| Formula | Space group | Functional | Remark | ΔH_mix relative to InAs (P63mc) and AlAs (P63mc) [meV/atom] |
|---|---|---|---|---|
| AlIn2As3 | #36 | LDA | doubtful: it includes the strain energy of another functional's geometry | -1.632 |
| Al5InAs6 | #157 | LDA | doubtful: it includes the strain energy of another functional's geometry | 1.016 |